Simulation summary

PET-MAD-S 1.6 (machine-learned potential) run on Y3LuCo4 (space group Cm), at 5 GPa finished: lowest zone-center optical phonon frequency (negative if imaginary) = 85.94 1/cm
PET-OMat-S (machine-learned potential) run on Y2Ni2GeSi (space group P-6m2) finished: lowest zone-center optical phonon frequency (negative if imaginary) = 45.03 1/cm
HSE06 run on Mo₆GaSi (space group Pm-3, #200) finished: lowest zone-center optical phonon frequency (negative if imaginary) = 156.6 1/cm
HSE06 run on ordered In₀.₅Al₀.₅P (space group P-4m2, #115), pressurized to 0.5 GPa finished: lowest zone-center optical phonon frequency (negative if imaginary) = 65.04 1/cm
PBEsol run on HfTiNbC₃ (space group I4mm, #107) finished: lowest zone-center optical phonon frequency (negative if imaginary) = 164.5 1/cm, phonon-limited basal-plane resistivity at 300 K = 21.07 micro-ohm cm, phonon-limited electrical resistivity ρ_c at 300 K = 16.81 micro-ohm cm, λ_ep = 0.456, electron mean free path (EMFP) at 300 K = 7.002 nm
B3LYP run on Li₂SOH₂ (space group Pmn2₁, #31) finished: lowest zone-center optical phonon frequency (negative if imaginary) = 120.9 1/cm
r2SCAN run on CaAu₂O₄ (space group I4₁/a, #88) finished: lowest zone-center optical phonon frequency (negative if imaginary) = 106.8 1/cm, lattice thermal conductivity (κ_xx + κ_yy + κ_zz)/3 at 300 K = 11.62 W/mK, κ_L (⊥ c, 300 K) = 11.13 W/mK, c-axis component of the lattice thermal conductivity tensor at 300 K = 12.62 W/mK, κ_l,avg (300 K, no isotope scattering) = 11.66 W/mK
PBEsol run on ordered InP₀.₄As₀.₆ (space group Cm, #8) finished: lowest zone-center optical phonon frequency (negative if imaginary) = 47.60 1/cm